DFT results

MgSn₄GeO₆ in Pmm2, orthorhombic / rVV10 (remark: doubtful: the cell and its end members may not have kept one structure) / ΔE_mix vs. Pmm2 MgSn₅O₆ and Pmm2 MgGe₅O₆ 6.183 meV atom⁻¹